Crystal & Case & Theory & Remark & Mean cation–O bond length for 3-coordinate O on the positively polarized surface [Å] & Mean Bader charge of 3-coordinate oxygen at the positively polarised face [e] & Mean metal–OH distance for OH bonded to 1 metal atom at the positive polar face [Å] & Mean Bader charge on OH bonded to 1 cation at the positive polar face [e] & Average M–OH distance for OH bridging 2 metal centers on the P+ side [Å] & Average net Bader charge of 2-fold cation-coordinated OH at the positive polar surface [e] \\
\hline
unsupported (101) nanosheet comprising 12 cationic layers of orthorhombic Pca21-HfO$_{2}$ & P ∥ c, 3 H$_{2}$O(ads) per face and 1 H⁺ transferred (+ face → − face) per 36 Å² cell & r2SCAN+rVV10 & not checked against measurements & 2.08 & -1.32 & 1.99 & -0.67 & 2.18 & -0.69 \\